[r²SCAN] Sc3S2 in R-3m, no spin: formation energy = -1.69 eV per atom
[r²SCAN] stannite CZSiS in I-42m, No. 121: formation energy = -0.68 eV per atom
[r²SCAN] perovskite CaNbO3: formation energy = -3.06 eV per atom
[r²SCAN] sulphohalite (Na6(SO4)2ClF): formation energy = -2.10 eV per atom
[r²SCAN+rVV10] β-As2Te3 in R-3m: formation energy = 0.01 eV per atom; vs experiment: As2Te3 (C2/m): formation enthalpy = -37.656 kJ/mol (298.15 K)
[r²SCAN+rVV10] Ca13Al14 in C2/m: formation energy = -0.29 eV per atom
[GGA-PBEsol] Ti2CdC MAX phase: formation energy = -0.60 eV per atom
[r²SCAN] HfTi2N2 in Immm, No. 71: formation energy = -1.68 eV per atom